Computed values

Task: estimate the r2SCAN result for MoCu3RuNi3 [#25].
Answer: bulk modulus 216 GPa

Q: What does PET-MAD-S 1.6 (machine-learned potential) give for Ca3Y3As2PS3 [#8]?
A: The bulk modulus is 61 GPa.

Task: estimate the PET-OMAD-S (machine-learned potential) result for TaNb3Ga2 [Amm2].
Answer: bulk modulus 158 GPa

Task: estimate the PBEsol result for Pb2SnS2Te [#164].
Answer: bulk modulus 54 GPa

Q: What does EAM (force field) give for CuAl5 [Pmmm]?
A: The bulk modulus is 123 GPa.

Q: What does SevenNet-l3i5 (machine-learned potential) give for CsFeI3 [#12]?
A: The bulk modulus is 6 GPa.

Q: What does SevenNet-l3i5 (machine-learned potential) give for Zr8Zn2CdInC4 [Imm2]?
A: The bulk modulus is 109 GPa.

Q: What does MACE-MPA-0 (machine-learned potential) give for PdPt3Te5Se3 [#146]?
A: The bulk modulus is 74 GPa.

Q: What does r2SCAN give for Fr3CsCuBr3 [#38]?
A: The bulk modulus is 10 GPa.

Q: What does PET-OMAD-S (machine-learned potential) give for ZnSnAsSb [Cc]?
A: The bulk modulus is 50 GPa.

Task: estimate the PET-OMat-S (machine-learned potential) result for Cd2HgSeTe2 [#119].
Answer: bulk modulus 37 GPa

Q: What does PBEsol give for Be6NiZn [#166]?
A: The bulk modulus is 140 GPa.

Q: What does r2SCAN give for MgY2Zn4 [C2/m]?
A: The bulk modulus is 69 GPa.

Q: What does PET-OMAD-S+D3(BJ) (machine-learned potential) give for Ba2Ga2Al2Se7S [Cm]?
A: The bulk modulus is 34 GPa.

Task: estimate the PBEsol result for BaMg2AuZn [#107].
Answer: bulk modulus 43 GPa

Task: estimate the EAM (force field) result for MoWPt6Cu4 [#139].
Answer: bulk modulus 194 GPa

Task: estimate the r2SCAN result for PtRhNiAl3 [#139].
Answer: bulk modulus 199 GPa

Task: estimate the MACE-MPA-0 (machine-learned potential) result for Ba4TeI4 [#12].
Answer: bulk modulus 11 GPa

Q: What does PET-OMAD-S (machine-learned potential) give for Ca2Pd2Cu [Immm]?
A: The bulk modulus is 74 GPa.

Task: estimate the PBEsol result for RbK3ZnP2 [#160].
Answer: bulk modulus 18 GPa

Task: estimate the PBEsol result for CoAu2Zn5 [#139].
Answer: bulk modulus 140 GPa

Task: estimate the SevenNet-l3i5 (machine-learned potential) result for H4NCl [#215].
Answer: bulk modulus 26 GPa
As measured, H4NCl (solid, Pm-3m) has a bulk modulus of 17 GPa (single crystal, 250 K, single-crystal elastic constants).

Task: estimate the PBEsol result for Ir2Rh2Zn2AlIn [P-42m].
Answer: bulk modulus 212 GPa

Q: What does PBEsol give for PdIn2 [#140]?
A: The bulk modulus is 92 GPa.